compound, space group, lab value, theory, remark, formation energy [eV/atom]
LaS2, P4/nmm, LaS2 (phase not stated): formation enthalpy = -145 kcal/mol (298 K), PBEsol, -, -1.86
Ga4 Ni1 Sm1, "Cmcm, No. 63", -, PBE, -, -0.55
P2 Pb3 Pt1, "P1, No. 1", -, PET-OMat-S (machine-learned potential), -, -0.01
C4 Hf1 Si4 Sn1, "R3m, No. 160", -, LDA, doubtful: it includes the strain energy of another functional's geometry, -0.05
Nb2 O6 Sn1 Sr1, "P4/mmm, No. 123", -, PW91, doubtful: it includes the strain energy of another functional's geometry, -2.42
Fe1 Ni4 Pt2 Ti1, "Pmmm, No. 47", -, PET-OMat-S (machine-learned potential), -, -0.41
C1 Fe4 Sn1 Zr2, "P4/mmm, No. 123", -, PET-OMat-S (machine-learned potential), -, 0.39
Br6 Cs2 Pb1 Zn1, "Pmm2, No. 25", -, BLYP+D3, -, -1.85
Co1 Cu1 La2 Sb4, "P-4m2, No. 115", -, MACE-MPA-0 (machine-learned potential), -, -0.68
Co1 Ge1 Ni1 Si1, "Pmmm, No. 47", -, PBE, doubtful: it includes the strain energy of another functional's geometry, -0.09
ordered HfGe0.5Si0.5Te4, "Pmmm, No. 47", -, PET-OMAD-S (machine-learned potential), -, -0.19
Co3Ta2Si4, P-3m1, -, r²SCAN, doubtful: it includes the strain energy of another functional's geometry, -0.27